PET-OMat-S (machine-learned potential) gives the (10-10) surface of wurtzite GaP (space group P63mc) (13.3 Å film) a surface energy γ of 0.65 J m⁻². When GaP (F-43m) is measured, the surface energy is 1.5 J/m² (single crystal, (110) face, indentation bend fracture).